Computed values

- monoclinic TiTa5C6 (C2/m, no. 12): r²SCAN formation energy -0.8 eV atom⁻¹
- SrCu9Sn4 (I4/mcm): r²SCAN formation energy -0.1 eV atom⁻¹
- monoclinic Li3Cu4CrO8 (C2/m, no. 12): r2SCAN+U formation energy -1.4 eV atom⁻¹
- monoclinic Sc8HfZr2 (C2/m, no. 12): r²SCAN formation energy 0.1 eV atom⁻¹
- orthorhombic HfPtSb (Pnma, no. 62): r²SCAN formation energy -0.7 eV atom⁻¹
- cubic Y2Rh6SiB (Fm-3m, no. 225): r²SCAN formation energy -0.8 eV atom⁻¹
- Rb2UAs2S6 (C2/m): r2SCAN+rVV10 formation energy -1.0 eV atom⁻¹
- Ba2Sr5B4S13 (C2/c): r²SCAN formation energy -1.7 eV atom⁻¹
- orthorhombic LaBi3 (Cmcm, no. 63): r2SCAN+rVV10 formation energy -0.6 eV atom⁻¹
- MgGa2Cl8 (C2/c): r2SCAN+rVV10 formation energy -1.6 eV atom⁻¹
- orthorhombic ScMg5Au6 (Immm, no. 71): r²SCAN formation energy -0.7 eV atom⁻¹
- orthorhombic Cu2BS3 (Cmc21, no. 36): r²SCAN formation energy -0.4 eV atom⁻¹